Calculated properties

| compound | symmetry | functional | result | observed |
|---|---|---|---|---|
| ScTeI | P3m1 | HSE06 | computed E_g^dir 2.66 eV | - |
| 2H-PbI2 | P-3m1 | HSEsol | computed E_g^dir 2.90 eV; calculated density 5.97 g/cm³; energy above the lowest-energy combination of other phases -697 meV/atom | band gap = 2.32 eV (hexagonal, 298 K), density = 6.16 g/cm³ (2H) |